Simulation summary

With HSE06, we obtain for MgSb₂I₂ (space group P3̄m1, No. 164) a calculated energy band gap of 1.73 eV.
With r2SCAN+U, we obtain for Ni₂FeF₆ (space group P2₁/c, No. 14) (remark: without scattering by spins) a κL along a at 300 K (BTE, r2SCAN+U) of 11.56 W/m-K, a r2SCAN+U phonon thermal conductivity in the b direction at 300 K from the Boltzmann transport equation of 8.98 W/m-K, a c-axis lattice thermal conductivity at 300 K from the Boltzmann transport equation with r2SCAN+U of 10.69 W/m-K, a largest principal value of the r2SCAN+U BTE lattice thermal conductivity tensor at 300 K of 13.25 W/m-K and an average κL at 300 K without isotope scattering (r2SCAN+U, phonon BTE) of 10.53 W/m-K.
With r2SCAN, we obtain for Sr₃PbO₄ (space group Pm3̄m, No. 221) an atomic volume of 17.3 Å3/atom.
Calculations on zinc-blende BP (space group F-43m) with G₀W₀@r2SCAN, before the exciton yield a calculated Eg (G0W0, no excitonic correction) of 2.15 eV.
Calculations on GeS (space group P2₁/m, No. 11) with optB86b-vdW yield a formation energy from the elements of -0.32 eV/atom. When GeS (Pnma) is measured, the formation enthalpy is -69 kJ/mol (298 K).
Calculations on Li2CaH4 (space group Pnma) with a fit to the RPA's screening (on r2SCAN's bands) yield a reciprocal screening length of 1.19 Å⁻¹.
With r2SCAN, we obtain for the (10-14) surface of CaNiAl4Ge2 (space group R-3m) (no spin) a work function Φ of 4.12 eV.
With r2SCAN, harmonic, we obtain for YSnSi (space group Cmcm, No. 63) (element: Sn) a 1D u_rms(Sn) at 298 K (r2SCAN) of 0.095 Å.
Calculations on NaPd₃Hg₅ (space group P4/nmm, No. 129) with r2SCAN yield a bulk elastic modulus of 59 GPa.
Calculations on CuAlGeSiN₄ (space group Pc, No. 7) with r2SCAN yield a formation energy from the elements of -0.77 eV/atom.
Calculations on VFeCo₄Ga₂ (space group I4₁/amd, No. 141) with r2SCAN yield a magnetization M of 0.88 Bohr magnetons per atom.
With optB86b-vdW, we obtain for Rh₃Se₄ (space group C2/m, No. 12) a magnetization M of 0.00 Bohr magnetons per atom.
Calculations on Cu (space group Fm3̄m, No. 225) with anisotropic Eliashberg theory in r2SCAN yield an anisotropic Eliashberg Tc with the r2SCAN functional (incl. SOC correction, if any) of 0.0 K.
With r2SCAN+rVV10, we obtain for Tl₃AsSe₃ (space group R3m, No. 160) a density of 7.63 g cm⁻³ and a cohesive energy (E_coh) of 2.97 eV/atom. Experiment gives Tl3AsSe3 (R3m) a density of 7.83 g/cm³.
Calculations on ScW₂B₆ (space group R3̄m, No. 166) with Meep, on r2SCAN yield a dense-line contrast of the mask of 98.3 % and a two-pitch best-focus delta of the mask of 5.9 nm.
Calculations on Na₃LaB₂S₆ (space group P2₁/c, No. 14) (temperature: 300) with Boltzmann equation in r2SCAN yield a mode-averaged phonon linewidth normalized by frequency at 300 K with the r2SCAN meta-GGA of 9.3 %.
Calculations on MoAlGe₂ (space group P4₂/mnm, No. 136) with r2SCAN yield a density of 5.94 g cm⁻³, an E_compound − E_competing phases of 211 meV atom⁻¹, a cohesive energy (E_coh) of 4.23 eV/atom and a DOS at EF of 0.09 per eV per atom.
With r2SCAN, we obtain for Sc₃TiN₄ (space group Cmmm, No. 65) (spin-orbit: if heavy) a minimum over directions of the phonon-limited resistivity ρ at 300 K (r2SCAN, with SOC correction if any) of 13.56 uOhm cm, a resistivity along the most resistive direction divided by that along the least resistive (r²SCAN, any spin-orbit correction included) of 1.18, a ρph(77 K) from Ziman's formula (r2SCAN, with any SOC correction) of 0.73 uOhm cm, a temperature coefficient of the phonon-limited resistivity at 300 K of 0.494 % per K, a Drude relaxation time at 300 K (r2SCAN, with any spin-orbit correction) of 14.9 fs and a r2SCAN plasma energy including any spin-orbit correction of 4.69 eV.
Calculations on LaTcO₅ (space group Cc, No. 9) with r2SCAN yield a formation energy from the elements of -2.26 eV/atom.
Calculations on Rh₂Ge(210) (space group Fm3̄m, No. 225) with r2SCAN yield a work function Φ of 4.88 eV.
Calculations on Cu2Ga4Bi (space group I4/mmm) with PBEsol yield an atomic volume of 18.1 Å3/atom.
With r2SCAN, we obtain for TlRaO₃ (space group Pm3̄m, No. 221) a bulk elastic modulus of 108 GPa.
Calculations on V₆CoGa (space group P4/mmm, No. 123) with r2SCAN yield a bulk elastic modulus of 122 GPa.
With Boltzmann equation in PET-MAD, on a structure that the potential relaxed and DFT didn't, we obtain for CaPt₃O₆ (space group Cmmm, No. 65) (temperature: 300) an average lattice thermal conductivity at 300 K from the Boltzmann transport equation with a machine-learned potential of 44.67 W/m-K, a maximum directional lattice thermal conductivity κ_lat at T = 300 K (BTE with MLIP force constants) of 53.92 W/m-K, a lattice thermal conductivity along the least conductive direction at 300 K (BTE, machine-learned potential) of 34.29 W/m-K, an anisotropy factor κ_lat(max)/κ_lat(min) at T = 300 K from the BTE with MLIP force constants of 1.57, a κL,avg (300 K, isotopically pure, BTE, MLIP) of 45.30 W/m-K and a mode-averaged relative phonon linewidth ⟨Γ/ω⟩ (MLFF + BTE, 300 K) of 0.62 %.